First-principles data

crystal; symmetry; case; theory; density of states within about 0.4 eV of the Fermi level [states/eV per atom]
V6MoAl; #38; Ni_Al, substituted fraction x = 1/4; HISS; 0.632